{"formula": "Ti3SiC", "case": "(001) surface slab, about 12 Å thick (on the ordered crystal's own axes), with Ta for the outermost Ti", "xc": "BEEF-vdW", "density of states within about 0.2 eV of the Fermi level [states/eV per atom]": 0.643}
{"formula": "(001)-oriented Tl2ReCl2Br4 surface", "sg": "C2/m", "case": "11.8 Å film", "xc": "PBEsol", "remark": "not the ground state", "electron affinity [eV]": 4.97}
{"formula": "(010)-oriented Mn3Fe2Co surface", "sg": "Cmm2", "case": "3.9 Å film", "xc": "HSE06", "remark": "doubtful: it includes the strain energy of another functional's geometry", "surface energy [J/m²]": 1.91}
{"formula": "Li2Ag2TiS4", "sg": "I-42m", "case": "Sb substituting for Ti, 1 in 4", "xc": "MS0", "net spin moment of the cell [μB]": 1, "largest spin moment on one atom [μB]": 0.146}
{"formula": "NbVO4", "sg": "Cmcm", "xc": "optB88-vdW", "remark": "doubtful: it includes the strain energy of another functional's geometry", "energy of mixing from VO2 and NbO2 in the Cmcm structure [meV/atom]": -44.51}
{"formula": "Lu2MoO6", "sg": "I-42m", "xc": "HISS", "calculated smallest direct gap [eV]": 5.955}
{"formula": "InAlO2", "sg": "R-3m", "case": "neutral In-site vacancy, 28-atom cell", "xc": "AK13", "largest spin moment on one atom [μB]": 0.056}
{"formula": "full-Heusler MnCo2Sn", "case": "Li replacing Co, 25% Li", "xc": "PBEsol", "density of states within about 0.4 eV of the Fermi level [states/eV per atom]": 0.523, "spin polarisation near the Fermi level [%]": 15.72, "net spin moment of the cell [μB]": 8.784, "largest spin moment on one atom [μB]": 3.197}
{"formula": "(100)-oriented Ti3Zn2Ga surface", "sg": "Cmmm", "case": "7.9 Å film", "xc": "PBEsol", "surface energy [J/m²]": 1.88}
{"formula": "MnAu3", "sg": "P63/mmc", "xc": "r²SCAN", "remark": "not the ground state", "density of states within about 0.2 eV of the Fermi level [states/eV per atom]": 0.359, "spin polarisation near the Fermi level [%]": -18.81, "largest spin moment on one atom [μB]": 4.447}
{"formula": "Cs2K2HgSb2", "sg": "R-3m", "case": "Ag replacing Hg, 1 in 4", "xc": "r²SCAN", "net spin moment of the cell [μB]": 1, "largest spin moment on one atom [μB]": 0.139}
{"formula": "Co2NiAg", "sg": "I4/mmm", "case": "Pb replacing Ag, 1 in 9", "xc": "r²SCAN", "remark": "doubtful", "net spin moment of the cell [μB]": 39.43}
{"formula": "(11-20)-oriented CoCu2Al3 surface", "sg": "P3m1", "case": "4.1 Å film", "xc": "PBEsol", "remark": "doubtful", "net moment [μB per atom]": 0.22}
{"formula": "ScBi2SbSe6", "sg": "Cm", "xc": "HISS", "calculated band gap [eV]": 1.39}
{"formula": "(100)-oriented Co2Ni3Cu2 surface", "sg": "I4mm", "case": "4.9 Å film", "xc": "PET-OMat-S (machine-learned potential)", "surface energy [J/m²]": 2.11}
{"formula": "V6RhCo", "sg": "Pm-3", "case": "neutral Co vacancy, 32-atom cell", "xc": "BEEF-vdW", "density of states within about 0.4 eV of the Fermi level [states/eV per atom]": 1.147}
{"formula": "GeSi13", "sg": "R3m", "case": "neutral Si-site vacancy (site 9 of 13), 42-atom cell", "xc": "B3LYP", "remark": "doubtful: the moment doesn't fit the electron count, so bands are partly filled on this k-mesh", "calculated gap between filled and empty levels [eV]": 0.000, "net spin moment of the cell [μB]": 1, "largest spin moment on one atom [μB]": 0.144}
{"formula": "(110)-oriented BaAg2Sb2 surface", "sg": "P4/nmm", "case": "9.5 Å film", "xc": "MS0", "work function [eV]": 3.98}
{"formula": "Mg2Pd3Sn", "sg": "P-3m1", "xc": "r²SCAN", "calculated band gap [eV]": 0.00}
{"formula": "Ti6In2N", "sg": "Fm-3m", "case": "(111) surface, 4.8 Å film", "xc": "HSE06", "density of states within about 0.2 eV of the Fermi level [states/eV per atom]": 1.494}
{"formula": "(110)-oriented Ti3TaNb surface", "sg": "C2/m", "case": "12.8 Å film", "xc": "optB88-vdW", "remark": "doubtful: it includes the strain energy of another functional's geometry", "surface energy [J/m²]": 2.19}
{"formula": "Ga2Ge2O7", "sg": "C2/c", "xc": "SevenNet-l3i5 (machine-learned potential)", "shear modulus (Hill average) [GPa]": 48.17, "Young's modulus (Hill average) [GPa]": 122.9, "highest zone-centre vibration of the computed cell [cm⁻¹]": 866.4, "Poisson's ratio (Hill average)": 0.276, "longitudinal speed of sound in a polycrystal [km/s]": 5.715, "transverse speed of sound in a polycrystal [km/s]": 3.179}
{"formula": "TaIr8Al27", "sg": "C2/m", "case": "middle pair", "xc": "HSE06", "remark": "doubtful: it includes the strain energy of another functional's geometry", "interaction energy of the pair (negative for attraction) [eV]": 0.725}
{"formula": "Hf4VS9Te", "sg": "P3m1", "case": "neutral S-site vacancy (site 2 of 9), 45-atom cell, from the pure elements", "xc": "HSE06+D3(BJ)", "remark": "doubtful: it includes the strain energy of another functional's geometry", "defect formation energy [eV]": 4.76}